Computed values

formula; space group; system; method; remark; result; measured
TiGeO4; No. 109; -; DFT-HSE06; -; "theoretical min. direct gap 3.16 eV; theoretical band gap with SOC 3.16 eV"; -
Zr3O; No. 65; -; DFT-r2SCAN; -; "D_calc 6.76 g/cm^3; E_hull (compound itself excluded from the hull) -9 meV per atom; cohesive energy 6.49 eV atom⁻¹; density of states at the Fermi energy 0.44 per eV per atom"; -
Tb4Se5; No. 87; -; DFT-r2SCAN; 4f moments left out; magnetic moment per atom 0.00 Bohr magnetons per atom; -
SrCuCdF7; No. 14; -; r2SCAN+U; -; formation energy -2.66 eV atom⁻¹; -
ordered MgSe0.5S0.5; No. 115; -; Slack's formula on r2SCAN+rVV10's elastic constants; -; Slack-model lattice thermal conductivity κ_L at 300 K 2.7 W/m·K; -
CuZn2AlTe4; No. 121; -; DD-RSH-CAM with spin-orbit coupling; -; theoretical DD-RSH-CAM minimum direct gap minus fundamental gap 0.00 eV; -
Mg8V5O16; P1; -; Meep, on r2SCAN+U with the gap of HSE06; -; "ER of the wire-grid polarizer (WGP) at 365 nm 0.6 dB; optical transmission through the wire-grid polarizer (WGP) at 365 nm 93 %"; -
Th5As4Se; No. 71; -; Eliashberg theory (on r2SCAN's linear response, with PBEsol's spin-orbit correction); -; "γ (r2SCAN, with SOC correction if any) 18.52 mJ/(mol K²); superconducting transition temperature from anisotropic Eliashberg theory in r2SCAN, including any correction for spin-orbit coupling 0.0 K; λ_ep 0.37; superconducting transition temperature from isotropic Eliashberg theory 0.0 K; electron–phonon coupling constant times mean square phonon energy (r2SCAN, including any spin–orbit correction) 63 meV²; r2SCAN logarithmically averaged phonon energy ħω_log, with the spin-orbit coupling correction if any 11.0 meV"; -
Cd2V2O7; C2/m; -; DFT-HSE06; -; static dielectric constant κ 12.4; -
chalcopyrite CdSnSb2; -; wavelength: 555, thickness: 200; DFT-PBEsol; -; "fraction of incident solar radiation absorbed by a flat surface 55 %; visible light transmittance of a film 200 nm thick 0.00 %; width of the photon-energy interval showing hyperbolic behaviour 0.00 eV; ΔR between polarizations at 555 nm 0 points"; -
chalcopyrite AGSe; -; -; HSEsol; -; magnetic moment per atom 0.00 Bohr magnetons per atom; -
BiScTe3; R3m; -; rev-vdW-DF2; -; "D_calc 6.60 g/cm^3; E_hull (compound itself excluded from the hull) 24 meV per atom"; -
indium arsenide (InAs); -; -; DFT-r2SCAN; -; B_0 57 GPa; bulk modulus = 57.9 GPa (zincblende)
AgTe3; No. 229; -; r2SCAN+rVV10; -; "lowest plasma energy ħω_p over all polarisations 6.81 eV; E_p,mid/E_p,max of the three principal plasma energies 1; fraction of incident solar radiation absorbed by a flat surface 18 %; visible light transmittance of a film 10 nm thick 54 %; plasmonic quality factor −ε_1/ε_2 at 633 nm 3.85; reflectivity at 633 nm 89 %"; -
In4SbP3; Amm2; (111) surface; r2SCAN+rVV10; -; surface energy per unit area 0.80 J/m^2; -
La3ZrPd12; No. 229; -; DFT-r2SCAN; -; mean atomic volume 17.9 A^3/atom; -
W5N6; No. 193; -; Boltzmann equation in r2SCAN; "without scattering by electrons; metallic, and in good metals electrons carry most of the heat; the lattice part leaves out scattering by electrons, so may be too high"; "ratio of largest to smallest principal lattice thermal conductivity at 300 K from the phonon Boltzmann equation at the r²SCAN level 1.35; r2SCAN BTE phonon thermal conductivity κ_ph in the direction of poorest heat conduction at 300 K 43.83 W/m·K; orientation-averaged phonon thermal conductivity at 300 K from r²SCAN Boltzmann transport calculations 53.97 W/m·K; average lattice thermal conductivity at 300 K for a grain size of 20 nm (r2SCAN) 9.88 W/m·K"; -
MnTiO4; P21/c; -; harmonic phonons (r2SCAN+U, with PBEsol+U's Born charges); -; "minimum Γ-point optical phonon frequency using r2SCAN with a Hubbard U correction (imaginary modes negative) 129 1/cm; ω_max(Γ) (r2SCAN+U, no LO-TO splitting) 797 1/cm; minimum phonon frequency over cell-doubling q-points calculated with r2SCAN+U (negative values indicate imaginary modes) 99 1/cm; wavenumber of the largest imaginary mode at the r²SCAN+U level (written as negative, 0 if absent) 0 1/cm; phonon ω_max (r2SCAN+U) 804 1/cm; centroid of the r2SCAN+U phonon DOS 411 1/cm"; -
Tl2CdSnTe4; I-42m; (110) surface; DFT-r2SCAN; may be polar; surface energy per unit area 0.41 J/m^2; -
scandium oxysulfide (Sc2O2S); No. 194; -; DFT-r2SCAN; -; theoretical min. direct gap 3.13 eV; -
1T'-tantalum ditelluride; No. 12; -; r2SCAN+D4, for the best-conducting or the mean polarisation; above a zero of ε1 at 1.55 eV that is too damped to count; lowest plasmon energy (best-conducting or mean polarization) 18.63 eV; -
Hf4C3O; Cmmm; (010) surface; DFT-r2SCAN; -; surface energy per unit area 1.81 J/m^2; -
LN-type zinc metastannate; -; -; PBEsol, with HSE06's band energies; -; "acoustic-mode share of the resistance to electron transport, to the nearest 5 percent 5 %; τ_m (electrons) 33 fs; μ_e (best axis, full e–ph matrix elements) 250 cm2/V·s; absolute value of the Seebeck coefficient S at n = 10¹⁸ cm⁻³ (n-type, same model) 270 μV K⁻¹; m*_DOS (electrons, HSE06 bands) 0.24 m0; electron mobility perpendicular to the c axis in a tetragonal, trigonal or hexagonal crystal 250 cm2/V·s"; -
BiCu3Se4; No. 160; -; DFT-HSE06; -; "D_calc 6.59 g/cm^3; E_hull (compound itself excluded from the hull) 49 meV per atom"; -
Cd2SnGeN4; No. 31; -; DFT-r2SCAN; -; mean atomic volume 14.3 A^3/atom; -
AgMg2GaS4; I-42m; -; DFT-HSE06; -; BTE-calculated κ_latt in the direction of easiest heat flow at 300 K (DFT-HSE06) 3.87 W/m·K; -
U2NiGe2; C2/m; (111) surface; DFT-r2SCAN; -; surface energy per unit area 1.49 J/m^2; -
MgNiBr4; No. 12; -; DFT-HSE06; -; theoretical band-gap energy 3.65 eV; -
TlZnAsO4; No. 4; -; DD-r2SCANH with spin-orbit coupling; -; theoretical band-gap energy 5.68 eV; -
Zr3P; P42/n; -; DFT-r2SCAN; -; "E_p,mid/E_p,max of the three principal plasma energies 0.85; fraction of incident solar radiation absorbed by a flat surface 41 %; visible light transmittance of a film 10 nm thick 22 %; plasmonic quality factor −ε_1/ε_2 at 633 nm 0.04; reflectivity at 633 nm 57 %; ΔR between polarizations at 633 nm 3 points"; -
Sc6Bi5Te; No. 12; -; the bands' velocities (r2SCAN, with PBEsol's spin-orbit correction); -; unscreened plasma frequency (r2SCAN, spin-orbit corrected where applicable) 2.89 eV; -
Sb2Se2S; R-3m; -; HSE06+D3; -; "D_calc 5.87 g/cm^3; E_hull (compound itself excluded from the hull) 29 meV per atom"; -